Computed values

* underdense amorphous InGaZnO₄ of density 5.53 g/cm³, O atom (bonded to 2 In and 1 Ga at 1.84 to 2.10 Å), quenched sample no. 3, free of defects: r2SCAN with semicore states (remark: such values missed their lab check; a learned potential made the glass) C_Q(¹⁷O) 6.01 MHz